Calculated properties

SmFe₂Si₂ (I4/mmm, no. 139), (001) surface plane | r2SCAN | WF 2.30 eV
monoclinic OsAsSe(001) slab (P2$_1$/c) | r2SCAN+rVV10 | WF 4.90 eV
trigonal Ni$_2$In$_2$Al(01$\bar{1}$1) slab (P$\bar{3}$m1), spin polarization neglected | PBEsol | WF 4.33 eV
L12 FePt$_3$(111) slab | r2SCAN | WF 5.31 eV